Computed values

crystal  space group  functional  remark  highest Γ-point phonon frequency [cm-1]
orthorhombic InGa₃AlSb₅  Imm2  GGA-PBE  without LO-TO splitting  310